DFT results

Within PBEsol+D3(BJ), AlGa4NPAs3 (space group Cm) (remark: doubtful: it includes the strain energy of another functional's geometry) is found to have an energy of mixing from Ga5NPAs3 and Al5NPAs3 in the Cm structure of 28.59 meV/atom.